- PdSeS in P3m1, Cl dopant on a S site (Cl_S), 1 out of 9: optB88-vdW density of states within about 0.4 eV of the Fermi level 0.400 states/eV per atom
- Hf2FeIr in Fm-3m, Ti substituting for Hf, 1 in 16: DFT (r2SCAN) (remark: doubtful) density of states within about 0.4 eV of the Fermi level 0.431 states/eV per atom, spin polarisation near the Fermi level 42.21 %, net spin moment of the cell 7.87 μB, largest spin moment on one atom 1.794 μB
- Pd4Cu3In2 in C2/m: HSEsol density of states within about 0.4 eV of the Fermi level 0.260 states/eV per atom
- Mg5Au4Ge in P4/mmm, neutral Mg vacancy (site 3 of 3), 40-atom cell: DFT (r2SCAN) density of states within about 0.4 eV of the Fermi level 0.264 states/eV per atom
- Sr3Cu2Fe2As4 in P-3m1, La substituting for Sr (next to 6 As and 6 Cu), 1 in 9: DFT (r2SCAN) density of states within about 0.4 eV of the Fermi level 0.384 states/eV per atom, spin polarisation near the Fermi level -26.94 %, net spin moment of the cell 20.95 μB, largest spin moment on one atom 3.276 μB
- Ac2CoCuO6 in C2/m, neutral Co vacancy, 40-atom cell: DFT (r2SCAN) density of states within about 0.4 eV of the Fermi level 0.273 states/eV per atom, spin polarisation near the Fermi level -27.98 %, largest spin moment on one atom 1.491 μB
- HfTa2TiSe8 in Cm: HSE06+D3(BJ) density of states within about 0.4 eV of the Fermi level 0.309 states/eV per atom
- Pd8In2Bi in P4/mmm, neutral In self-interstitial (In_i), cell size N_atoms = 33: AM05 density of states within about 0.4 eV of the Fermi level 0.374 states/eV per atom
- VW2 in I4/mmm, Ti dopant on a vanadium site (Ti_V), 1 out of 9: DFT-PBEsol density of states within about 0.4 eV of the Fermi level 0.591 states/eV per atom
- ZrAgIn2 in P4/mmm: DFT-PBEsol density of states within about 0.4 eV of the Fermi level 0.395 states/eV per atom
- Ir2RhSn4 in P1: BEEF-vdW density of states within about 0.4 eV of the Fermi level 0.544 states/eV per atom
- Ba5Pd2Bi in Fmmm: BLYP density of states within about 0.4 eV of the Fermi level 0.766 states/eV per atom
- SrPtGa6 in P4/mmm, neutral Ga-on-Pt antisite defect (Ga_Pt), cell size N_atoms = 32: AM05 (remark: doubtful) density of states within about 0.4 eV of the Fermi level 0.266 states/eV per atom
- TaNbMo2As8 in Pm: DFT (r2SCAN) density of states within about 0.4 eV of the Fermi level 0.330 states/eV per atom, energy of mixing from NbMoAs4 and TaMoAs4 in the P2/m structure 0.007 meV/atom
- B2 TiRu, Ag dopant on a Ti site (Ag_Ti), 1 out of 16: HISS density of states within about 0.4 eV of the Fermi level 0.246 states/eV per atom
- Ir3PtAl4 in P4/mmm: HSE12s density of states within about 0.4 eV of the Fermi level 0.131 states/eV per atom
- CoPtZn2 in Fm-3m: DFT-PBEsol (remark: doubtful) density of states within about 0.4 eV of the Fermi level 0.707 states/eV per atom
- CaGa2Sn in Pnma: v2-sregTM density of states within about 0.4 eV of the Fermi level 0.264 states/eV per atom
- Zr8Zn3CdO2 in P1: hybrid DFT (HSE06) density of states within about 0.4 eV of the Fermi level 0.526 states/eV per atom, energy of mixing from Zr4Zn2O and Zr4Cd2O in the C2/m structure 9.496 meV/atom
- Au3O4 in P21/c, Ag dopant on an Au site (Ag_Au) (site 2 of 2), 1 out of 12: DFT-PBEsol density of states within about 0.4 eV of the Fermi level 0.348 states/eV per atom
- La8SbP3Te4 in R-3m, As substituting for P, 1 in 6: DFT (r2SCAN) density of states within about 0.4 eV of the Fermi level 0.421 states/eV per atom
- Y3Zn2Si4 in C2/m, neutral Y interstitial, 27-atom cell: vdW-DF density of states within about 0.4 eV of the Fermi level 0.365 states/eV per atom
- Rh2CuSi in P4/mmm: DFT (r2SCAN) density of states within about 0.4 eV of the Fermi level 0.441 states/eV per atom
- Y6VO12 in R-3: optPBE-vdW density of states within about 0.4 eV of the Fermi level 0.580 states/eV per atom, largest spin moment on one atom 0.000 μB